First-principles data

compound, space group, theory, ΔE(VB1–VB2) [eV]
Ge3Sb2O9, P63/m, r²SCAN+rVV10, 0.40
ordered W0.5Mo0.5Se0.5S1.5, P3m1, r²SCAN+rVV10, 0.12
Mg3Ge2O5(OH)4, P31m, r²SCAN+rVV10, 0.00
C13H12F3NO2, P21, r²SCAN+rVV10, 0.03
C16H16N2O2S2, C2/c, r²SCAN+rVV10, 0.00
BaIn2As2, P2/m, r²SCAN+rVV10, 0.19
InYSe3, P21/m, r²SCAN+rVV10, 0.19
Mg6GeO8, Fm-3m, DFT-r2SCAN, 0.00
Pb3O5C, Pnma, r²SCAN+rVV10, 0.00
ErTb3Tl4S8, R-3m, r²SCAN+rVV10, 0.79
NaGeSbO5, C2/c, DFT-r2SCAN, 0.24
N2O, Pnma, r²SCAN+rVV10, 0.00
BaTeSe3, P21/m, r²SCAN+rVV10, 0.16
Na3Fr2Br5, C2/m, r²SCAN+rVV10, 0.05
GaPbIO6, P312, DFT-r2SCAN, 1.13
ScCuS2, P2/m, DFT-r2SCAN, 0.01
C13H10F3NO2, P-1, r²SCAN+rVV10, 0.10
Ga2TiO5, P21, DFT-r2SCAN, 0.06
SnDyF7, P21, DFT-r2SCAN, 0.00
Cs5HI4, I4, r²SCAN+rVV10, 1.20
KPaAs2O8, P-3m1, DFT-r2SCAN, 0.00
Na2LiAsBr6, R3, r²SCAN+rVV10, 0.44
CaB3O4(OH)3·H2O, P21, DFT-r2SCAN, 0.00
C18H30CdN4O6S2, P-1, r²SCAN+rVV10, 0.39
SnScCuS4, Imma, DFT-r2SCAN, 0.00
In3ZrCl7, Cm, r²SCAN+rVV10, 0.76
CdCrO4, Cmcm, DFT-r2SCAN, 0.09
Pb3SrCs4F12, Im-3m, DFT-r2SCAN, 1.41
C2H4AgN3S2, P21/c, r²SCAN+rVV10, 0.00
SnZrO4, C2/c, DFT-r2SCAN, 0.07
Sr2SiTe2Se2, P21/m, r²SCAN+rVV10, 0.62
K4CrO10N2, P21/c, DFT-r2SCAN, 0.00